Simulation summary

Mo3B4 [Immm] | HSE06 hybrid DFT | calculated band gap 0.00 eV